First-principles data

When Ti2In2O7 (Fd-3m) (temperature: 300) is calculated with self-consistent phonons (a learned potential corrected by r2SCAN, on DFT's structure as the potential relaxed it when warm), the lowest static mode wavenumber in the superlattice at room temperature from SCPH using an r2SCAN-corrected machine-learned force field is -114 1/cm, the static-limit frequency of the lowest-lying mode that doubles the unit cell, from SCPH at room temperature with a machine-learned potential corrected to the r2SCAN level is -114 1/cm, the static SCPH frequency of the lowest zone-center optical mode at room temperature using an r2SCAN-corrected MLIP is -95 1/cm, the σ^A (300 K, SCPH, r²SCAN-corrected ML potential) is 0.54, the SCPH volume V at room temperature with an interatomic potential corrected to the r2SCAN level is 11.36 A^3/atom and the SCPH anharmonicity σ at room temperature excluding zero-point fluctuations (interatomic potential corrected to the r2SCAN level) is 0.60.
We ran self-consistent phonons (a learned potential corrected by r2SCAN+rVV10, on DFT's structure as the potential relaxed it when warm) on Ba2SrThTe7 (Imm2) (temperature: 300) and found that its lowest static mode wavenumber in the superlattice at room temperature from SCPH using an r2SCAN-corrected machine-learned force field is 21 1/cm, its static-limit frequency of the lowest-lying mode that doubles the unit cell, from SCPH at room temperature with a machine-learned potential corrected to the r2SCAN level is 25 1/cm, its static SCPH frequency of the lowest zone-center optical mode at room temperature using an r2SCAN-corrected MLIP is 27 1/cm, its static ω of the lowest optical phonon at Γ (if polar, T = 300 K, SCPH, r²SCAN-corrected ML potential) is 27 1/cm, its degree of anharmonicity at room temperature with zero-point vibrations included (SCPH, ML potential corrected to r2SCAN) is 0.26 and its SCPH volume V at room temperature with an interatomic potential corrected to the r2SCAN level is 37.87 A^3/atom.